DFT results

## Ca6ZrO8 (calcium zirconium oxide) (Fm-3m, cubic)
r2SCAN results
ρ: 3.51 g cm⁻³
E_hull (compound itself excluded from the hull): 16 meV per atom
E_coh: 6.06 eV atom⁻¹

## WCoP (tungsten cobalt phosphide) (Pnma, orthorhombic), (112) surface, ISPIN = 1
r2SCAN results
surface energy: 1.96 J m⁻²